## Si2CN4 (Aea2), interstitial Ar
r²SCAN with HSE06 band edges results
remark: the carriers may be the host's own; a lower state may be missing; a charge may not be stable
minimum stable charge q_min: -4 e

## CuAu-I Ga0.5Al0.5As, potassium substitutional on aluminum, ordered phase of the alloy
HSE results
minimum stable charge q_min: -2 e

## ceria (CeO2), manganese substitutional on cerium
DD-RSH-CAM results
remark: the carriers may be the host's own; a charge may not be stable; this method missed its lab check
minimum stable charge q_min: -3 e

## luzonite-type Ga0.75Al0.25As, palladium substitutional on aluminum, ordered phase of the alloy
DD-RSH-CAM results
remark: a charge may not be stable
minimum stable charge q_min: -3 e

## rhombohedral GeTe, aluminum interstitial
r²SCAN+rVV10 with HSE06 band edges results
remark: a lower state may be missing; the guest may have taken a host atom's site; this method missed its lab check
minimum stable charge q_min: -1 e

## WO3 (P2_1/c, no. 14), platinum interstitial
r²SCAN with HSE06 band edges results
remark: a lower state may be missing; a further charge may be stable
minimum stable charge q_min: 2 e

## FeSi-type RuSi (P2_13, no. 198), manganese interstitial
DD-RSH-CAM results
remark: a lower state may be missing; this method missed its lab check
minimum stable charge q_min: -1 e

## rhombohedral MoS2, erbium substitutional on molybdenum
HSE results
remark: a charge may not be stable; not checked against measurements
minimum stable charge q_min: -3 e